CrMnZn₂ (space group Pm) / DFT-r2SCAN / free-carrier plasma frequency: 3.68 eV / root mean square (RMS) electron velocity on the Fermi surface: 4.29 ×10⁵ m/s / product of electrical resistivity ρ and carrier mean free path λ: 16.7 ×10⁻¹⁶ Ω m² / lowest plasma frequency ωp: 2.83 eV / maximum Drude plasma frequency: 4.77 eV / best-axis ρλ: 10.2 ×10⁻¹⁶ Ω m²
Co₄PdGa₅ (space group P4/mmm) / DFT-r2SCAN / minimum cobalt–gallium bond distance d_min: 2.47 Å / minimum palladium–gallium bond distance d_min: 2.66 Å
TlNiCo₃O₈ (space group C2/m) / r2SCAN+U / atomic volume: 11.6 A^3/atom
Y₂Au₂Ga₃ (space group C2/m) / DFT-r2SCAN / interband imaginary permittivity ε″ at 3 eV: 13 / interband imaginary permittivity ε″ at 5 eV: 7.0